First-principles data

| compound | symmetry | system | functional | result |
|---|---|---|---|---|
| trigonal GaBaNaF6 | P312 | silver on the sodium site (Ag_Na), 1 in 6 | HSE06 | calculated widest band gap in the vicinity of the Fermi level 5.576 eV; calculated ε(lowest unoccupied) − ε(highest occupied) 5.576 eV |
| GeS2 | P21/c | - | HSEsol | conduction-band effective mass 0.69 m0 |
| (11-20) trigonal ordered Hg0.25Zn0.75S0.25Te0.75 surface | P3m1 | 10.6 Å film | HSE06 | calculated band gap 1.90 eV |
| tetragonal MnScAsO | P4/nmm | neutral vacant manganese site (Va_Mn), 32-atom cell, from the pure elements | PBEsol | formation energy 0.77 eV |